| crystal | theory | remark | result |
|---|---|---|---|
| hexagonal In2Se3(10-10)/monoclinic MgMoO4(010) heterostructure | r2SCAN+rVV10 with HSE06 band edges | - | valence band offset of In2Se3 with respect to MgMoO4 2.32 eV; conduction band offset of In2Se3 with respect to MgMoO4 -0.93 eV |
| M'-GdTaO4(001)/rhombohedral CaCN2(01-12) heterostructure | r2SCAN+rVV10 with HSE06 band edges | 4f levels left out | valence band offset of GdTaO4 with respect to CaCN2 -2.34 eV; conduction band offset of GdTaO4 with respect to CaCN2 -1.59 eV |
| tetragonal ZnSnAs2(101)/tetragonal CdGeAs2(101) heterostructure, fit 2 | r2SCAN+rVV10 with dielectric-dependent hybrid r2SCAN band edges | not checked against measurements | valence band offset of ZnSnAs2 with respect to CdGeAs2 0.05 eV; conduction band offset of ZnSnAs2 with respect to CdGeAs2 0.22 eV |
| monoclinic Pb2O3(100)/perovskite YScO3(001) heterostructure | r2SCAN+rVV10 with HSE06 band edges | - | valence band offset of Pb2O3 with respect to YScO3 0.55 eV; conduction band offset of Pb2O3 with respect to YScO3 -3.77 eV |
| Cmcm BaPdS2(110) on P63/mmc WS2(0001) | r2SCAN+rVV10 with HSE06 band edges | - | valence band offset of BaPdS2 with respect to WS2 0.56 eV; conduction band offset of BaPdS2 with respect to WS2 0.26 eV |
| P3221 SiO2(01-11) on F-43m NdPdBi(110) | r2SCAN+rVV10 with HSE06 band edges | 4f levels left out | valence band offset of SiO2 with respect to NdPdBi -4.94 eV; conduction band offset of SiO2 with respect to NdPdBi 2.71 eV |
| cubic GaAs(110)/cubic La2Hf2O7(110) heterostructure | r2SCAN+rVV10 with HSE06 band edges | - | valence band offset of GaAs with respect to La2Hf2O7 3.38 eV; conduction band offset of GaAs with respect to La2Hf2O7 -1.22 eV |
| Fm-3m CaF2(111) on R-3c Al6Ge5(11-20) | r2SCAN+rVV10 with HSE06 band edges | - | valence band offset of CaF2 with respect to Al6Ge5 -6.54 eV; conduction band offset of CaF2 with respect to Al6Ge5 2.15 eV |
| trigonal GeO2(10-11)/SiO2(100) (I-42d) heterostructure | r2SCAN+rVV10 with HSE06 band edges | - | valence band offset of GeO2 with respect to SiO2 0.08 eV; conduction band offset of GeO2 with respect to SiO2 -2.32 eV |
| trigonal Ag2BaS2(0001)/orthorhombic Ag3PS4(010) heterostructure | r2SCAN+rVV10 with HSE06 band edges | - | valence band offset of Ag2BaS2 with respect to Ag3PS4 -0.03 eV; conduction band offset of Ag2BaS2 with respect to Ag3PS4 -0.34 eV |
| hexagonal BeO(11-20)/rhombohedral CdCN2(11-20) heterostructure | r2SCAN+rVV10 with HSE06 band edges | - | valence band offset of BeO with respect to CdCN2 -2.54 eV; conduction band offset of BeO with respect to CdCN2 3.46 eV |
| cubic BaSe(100)/ferroelectric orthorhombic HfO2(100) heterostructure | r2SCAN+rVV10 with HSE06 band edges | - | valence band offset of BaSe with respect to HfO2 2.89 eV; conduction band offset of BaSe with respect to HfO2 -0.48 eV |
| orthorhombic Zn2SnO4(010) [spinel (110)]/cubic GaSb(110) heterostructure | r2SCAN+rVV10 with HSE06 band edges | - | valence band offset of Zn2SnO4 with respect to GaSb -2.92 eV; conduction band offset of Zn2SnO4 with respect to GaSb -0.71 eV |
| tetragonal SnO2(100)/tetragonal SrO2(001) heterostructure | r2SCAN+rVV10 with HSE06 band edges | - | valence band offset of SnO2 with respect to SrO2 -2.39 eV; conduction band offset of SnO2 with respect to SrO2 -4.24 eV |
| rhombohedral RbNdSe2(10-14)/tetragonal CdSnAs2(110) heterostructure | r2SCAN+rVV10 with HSE06 band edges | 4f levels left out | valence band offset of RbNdSe2 with respect to CdSnAs2 -0.77 eV; conduction band offset of RbNdSe2 with respect to CdSnAs2 1.54 eV |
| F-43m SiC(110) on Pnma NaMgF3(001) | r2SCAN+rVV10 with HSE06 band edges | - | valence band offset of SiC with respect to NaMgF3 6.13 eV; conduction band offset of SiC with respect to NaMgF3 -1.25 eV |
| I-42d MgGeP2(100) on I-42d MgSiAs2(100), fit 2 | r2SCAN+rVV10 with HSE06 band edges | not checked against measurements | valence band offset of MgGeP2 with respect to MgSiAs2 -0.28 eV; conduction band offset of MgGeP2 with respect to MgSiAs2 0.05 eV |
| tetragonal AgInS2(110)/tetragonal AlInP2(112) [zincblende (110)] heterostructure, fit 2 | r2SCAN+rVV10 | not checked against measurements | valence band offset of AgInS2 with respect to AlInP2 -0.11 eV; conduction band offset of AgInS2 with respect to AlInP2 -1.12 eV |
| cubic ScAuSn(110)/orthorhombic Sb2Se3(100) heterostructure | r2SCAN+rVV10 with HSE06 band edges | - | valence band offset of ScAuSn with respect to Sb2Se3 0.88 eV; conduction band offset of ScAuSn with respect to Sb2Se3 -0.31 eV |
| F-43m HoNiSb(110) on F-43m CdSe(110) | r2SCAN+rVV10 with HSE06 band edges | 4f levels left out | valence band offset of HoNiSb with respect to CdSe 1.52 eV; conduction band offset of HoNiSb with respect to CdSe 0.54 eV |
| cubic CdS(100)/tetragonal MgSiAs2(001) heterostructure, fit 2 | r2SCAN+rVV10 | not checked against measurements | valence band offset of CdS with respect to MgSiAs2 -0.75 eV; conduction band offset of CdS with respect to MgSiAs2 -0.68 eV |
| chalcopyrite ZnSnSb2(100)/cubic InAs(100) heterostructure, fit 3 | r2SCAN+rVV10 | not checked against measurements | valence band offset of ZnSnSb2 with respect to InAs 0.65 eV; conduction band offset of ZnSnSb2 with respect to InAs 0.68 eV |
| zircon-type CaCrO4(110)/orthorhombic CaH2(001) heterostructure | r2SCAN+rVV10 with HSE06 band edges | - | valence band offset of CaCrO4 with respect to CaH2 -2.71 eV; conduction band offset of CaCrO4 with respect to CaH2 -3.28 eV |
| cubic Cu3VS4(110)/zinc-blende ZnTe(110) heterostructure | r2SCAN+rVV10 with HSE06 band edges | - | valence band offset of Cu3VS4 with respect to ZnTe -0.28 eV; conduction band offset of Cu3VS4 with respect to ZnTe -0.31 eV |
| F-43m ZnS(110) on F-43m AlP(110) | r2SCAN+rVV10 with HSE06 band edges | - | valence band offset of ZnS with respect to AlP -0.64 eV |
| tetragonal InGaP2(100) [zincblende (110)]/tetragonal Ga2AsP(112) [zincblende (110)] heterostructure, fit 4 | r2SCAN+rVV10 with dielectric-dependent hybrid r2SCAN band edges | not checked against measurements | valence band offset of InGaP2 with respect to Ga2AsP -0.16 eV; conduction band offset of InGaP2 with respect to Ga2AsP -0.11 eV |
| P-31m CaSb2O6(11-20) on P42/mnm SnO2(100) | r2SCAN+rVV10 with HSE06 band edges | - | valence band offset of CaSb2O6 with respect to SnO2 0.01 eV; conduction band offset of CaSb2O6 with respect to SnO2 1.96 eV |
| trigonal ThCu2P2(0001)/rhombohedral BaSiF6(11-20) heterostructure | r2SCAN+rVV10 with HSE06 band edges | - | valence band offset of ThCu2P2 with respect to BaSiF6 5.79 eV; conduction band offset of ThCu2P2 with respect to BaSiF6 -4.17 eV |
| P2/c InTaO4(11-1) on R-3m Ba3Nb2O8(01-12) | r2SCAN+rVV10 with HSE06 band edges | - | valence band offset of InTaO4 with respect to Ba3Nb2O8 -0.28 eV; conduction band offset of InTaO4 with respect to Ba3Nb2O8 -1.11 eV |
| tetragonal ZnSnP2(110)/tetragonal InGaAs2(112) [zincblende (110)] heterostructure, fit 2 | r2SCAN+rVV10 | not checked against measurements | valence band offset of ZnSnP2 with respect to InGaAs2 -0.35 eV; conduction band offset of ZnSnP2 with respect to InGaAs2 0.70 eV |
| R-3c NdAlO3(11-20) on Pca21 HfO2(110) | r2SCAN+rVV10 with HSE06 band edges | 4f levels left out | valence band offset of NdAlO3 with respect to HfO2 0.95 eV; conduction band offset of NdAlO3 with respect to HfO2 0.59 eV |
| F-43m GaSb(110) on Cmcm NaAlF4(010) | r2SCAN+rVV10 with HSE06 band edges | - | valence band offset of GaSb with respect to NaAlF4 5.10 eV; conduction band offset of GaSb with respect to NaAlF4 -3.58 eV |